Calculated properties

When an interstitial Ir impurity in hydrogenated silicon nitride dielectric (amorphous SiN:H, [H] = 20 at.%) (for q = 0, averaged over cells with only the lowest-energy site of each counted) is calculated with PBEsol on r2SCAN geometries (remark: not checked against measurements; the glass is a bond-switching model; this method may prefer other sites), the solution energy (against bulk Ir) is 1.66 eV and the solution energy (against a free Ir atom) is -6.72 eV.
We ran PBEsol on r2SCAN geometries on amorphous Na2Si2O5 with one added Ag atom (for q = 0, averaged over cells with only the lowest-energy site of each counted) (remark: not checked against measurements; a learned potential made the glass) and found that its solution energy (against bulk Ag) is 2.71 eV and its solution energy (against a free Ag atom) is -0.38 eV.
We ran r2SCAN on F trapped at a vacancy of N in Ti2N in P42/mnm (F next to 6 Ti, including the vacancy's formation, F taken from HF with release of H2, removed N referred to the pure element) (remark: not checked against measurements) and found that its solution energy (without zero-point energy) is 3.73 eV and its solution energy (with zero-point energy) is 3.68 eV.
When amorphous HfO2 with one added Rh atom (for q = 0, averaged over cells with only the lowest-energy site of each counted) is calculated with PBEsol on r2SCAN geometries (remark: not checked against measurements; a learned potential made the glass; the glass settled further in some cells; this method may prefer other sites), the solution energy (against bulk Rh) is 2.46 eV and the solution energy (against a free Rh atom) is -4.22 eV.
We ran PBEsol on r2SCAN geometries on an extra Sb atom in organosilicate glass (SiCOH) with CH2 as a quarter of its bridges (q = +3 e, Fermi level in mid-gap, arithmetic mean over the global-minimum sites of the cells) (remark: not checked against measurements; the glass is a bond-switching model) and found that its solution energy (against bulk Sb) is 8.91 eV and its solution energy (against a free Sb atom) is 5.81 eV.
When amorphous SiO2 with one added Ni atom (q = +1 e, Fermi level in mid-gap, arithmetic mean over the global-minimum sites of the cells) is calculated with DD-PBE0 on r2SCAN geometries (remark: not checked against measurements; a learned potential made the glass), the solution energy (against a free Ni atom) is -2.17 eV.
We ran r2SCAN+rVV10 on rescaled r2SCAN geometries on H trapped at a vacancy of O in IrO2 in P42/mnm (H next to 3 Ir and 1 O, including the vacancy's formation, H taken from H2 gas, removed O referred to the pure element) (remark: not checked against measurements) and found that its solution energy (without zero-point energy) is 2.89 eV and its solution energy (with zero-point energy from r2SCAN) is 2.92 eV.
When Pb dissolved interstitially in low-k organosilicate glass (SiCOH) with two CH3 groups for every three Si (for q = 0, averaged over cells with only the lowest-energy site of each counted) is calculated with HSE06 on r2SCAN geometries (remark: not checked against measurements; the glass is a bond-switching model), the solution energy (against a free Pb atom) is -0.26 eV.
We ran PBEsol on rescaled r2SCAN geometries on the P_i defect in nickel monosilicide (NiSi) in Pnma, No. 62 (most stable site, P takes a site of Ni and pushes that atom out, P next to 3 Ni and 4 Si, host Ni displaced off the lattice sites, P taken from PH3 with release of H2) (remark: not checked against measurements) and found that its solution energy (without zero-point energy) is 2.53 eV and its solution energy (with zero-point energy from r2SCAN) is 2.36 eV.
When an interstitial Cu atom in organosilicate glass (SiCOH) with a single methyl group per Si (q = +2 e, Fermi level in mid-gap, arithmetic mean over the global-minimum sites of the cells) is calculated with HSE06 on r2SCAN geometries (remark: not checked against measurements; the glass is a bond-switching model), the solution energy (against a free Cu atom) is 1.96 eV.
When amorphous Si2N2O with one added Co atom (q = +2 e, Fermi level in mid-gap, arithmetic mean over the global-minimum sites of the cells) is calculated with r2SCAN+rVV10 on r2SCAN geometries (remark: not checked against measurements; a learned potential made the glass; the guest binds to a flaw of the glass in some cells; the glass settled further in some cells), the solution energy (against bulk Co) is 3.38 eV and the solution energy (against a free Co atom) is -1.51 eV.
We ran RPBE on r2SCAN geometries on the Ti_Sc defect in scandium trialuminide (Al3Sc) in Pm-3m, No. 221 (chemical-potential range limited by precipitation of the pure elements or by vacancies forming spontaneously, without other compounds as competing phases) (remark: not checked against measurements) and found that its solution energy (Al-rich, Ti from bulk Ti) is -1.41 eV and its solution energy (Sc-rich, Ti from bulk Ti) is 0.33 eV.
We ran r2SCAN+rVV10 on one H2 molecule in densified glassy SiO2 (deepest energy well in a single cell, centered 2.7 Å from the closest atom of the undisturbed matrix, with a closest contact of 2.47 Å between H and O) (remark: not checked against measurements; the glass is a bond-switching model) and found that its solution energy (from the free gas, negative if bound) is -0.10 eV and its zero-point correction to the solution energy is 0.08 eV.
When the Mn_Al defect in titanium trialuminide (TiAl3) in I4/mmm, No. 139 (lowest of the nonequivalent sites, elemental-reference or zero-vacancy-energy bounds for the rich limits, equilibrium with other compounds disregarded) is calculated with RPBE on r2SCAN geometries (remark: not checked against measurements), the solution energy (Ti-rich, Mn from bulk Mn) is 0.31 eV and the solution energy (Al-rich, Mn from bulk Mn) is 0.83 eV.
When the Li_i defect in TiAlN2 in I41/amd, No. 141 (alloy with an ordered atomic arrangement) is calculated with r2SCAN (remark: not checked against measurements), the solution energy (against bulk Li) is 4.49 eV.
When Ni dissolved interstitially in low-k organosilicate glass (SiCOH) with two CH3 groups for every three Si (for q = 0, averaged over cells with only the lowest-energy site of each counted) is calculated with DD-PBE0 on r2SCAN geometries (remark: not checked against measurements; the glass is a bond-switching model), the solution energy (against a free Ni atom) is 0.37 eV.
We ran r2SCAN on r2SCAN+rVV10 geometries on one NH3 molecule in amorphous SiO2 with one OH group to six Si (modelled as Si36O75H6) (at one cell's lowest site, centred 2.4 Å from the nearest atom of the undisturbed glass, closest contact N to H 1.62 Å) (remark: not checked against measurements; the glass is a bond-switching model) and found that its solution energy (from the free gas, negative if bound) is -0.64 eV.
When an extra Ge atom in hydrogenated amorphous silicon nitride (SiN:H) with 20% H (charge +1, Fermi level at mid-gap, mean over cells' lowest sites) is calculated with PBEsol on r2SCAN geometries (remark: not checked against measurements; the glass is a bond-switching model; the guest binds to a flaw of the glass in some cells), the solution energy (against bulk Ge) is 2.41 eV and the solution energy (against a free Ge atom) is -1.74 eV.
When one CO molecule in amorphous SiOCN (hydrogen content 11 at.%, cell composition Si40O40N18C10H14) (deepest energy well in a single cell, centered 3.09 Å from the closest atom of the undisturbed matrix, with a closest contact of 2.60 Å between C and H) is calculated with PBE0-D3(BJ) on r2SCAN+rVV10 geometries (remark: not checked against measurements; the glass is a bond-switching model; for the intact gas, which may also react with the glass), the solution energy (from the free gas, negative if bound) is -0.32 eV.
We ran r2SCAN+rVV10 on r2SCAN geometries on amorphous Al2O3 with one added Mg atom (for q = 0, averaged over cells with only the lowest-energy site of each counted) (remark: not checked against measurements; a learned potential made the glass; charge or spin leaves the guest in some cells) and found that its solution energy (against bulk Mg) is 0.41 eV and its solution energy (against a free Mg atom) is -1.40 eV.
When one H2 molecule in amorphous Ta2O5 network (deepest energy well in a single cell, centered 2.59 Å from the closest atom of the undisturbed matrix, with a closest contact of 2.36 Å between H and O) is calculated with r2SCAN on r2SCAN+rVV10 geometries (remark: not checked against measurements; a learned potential made the glass), the solution energy (from the free gas, negative if bound) is 0.03 eV.
When one additional Mg atom in a densified amorphous SiO2 network (for q = 0, averaged over cells with only the lowest-energy site of each counted) is calculated with PBEsol on r2SCAN geometries (remark: not checked against measurements; the glass is a bond-switching model), the solution energy (against bulk Mg) is 0.47 eV and the solution energy (against a free Mg atom) is -1.24 eV.
We ran r2SCAN on amorphous TiN with one added Re atom (initial guess: largest voids, structure relaxed, mean across sites) (remark: not checked against measurements; a learned potential made the glass; the glass settled further at some sites) and found that its solution energy (against bulk Re) is 1.54 eV.
When an extra Ir atom in amorphous SiO2 (charge +3, Fermi level at mid-gap, mean over cells' lowest sites) is calculated with DD-PBE0 on r2SCAN geometries (remark: not checked against measurements; a learned potential made the glass), the solution energy (against a free Ir atom) is 3.27 eV.